Calculated properties

Within MACE-MPA-0 (machine-learned potential), CaGa$_3$ in Pm$\bar{3}$m is found to have a longitudinal acoustic velocity (polycrystalline average) of 3.877 km s⁻¹, a S-wave velocity of the polycrystalline material of 2.304 km s⁻¹ and a Debye temperature from elastic constants of 277.7 K.